Computed values

1. tetragonal CaPbHf₂O₆ (space group P4/mmm): PBEsol calculated Eg^dir 3.035 eV
2. trigonal Ta₃Nb₄VC₄ (space group P3m1): PBEsol calculated bandgap 0.0 eV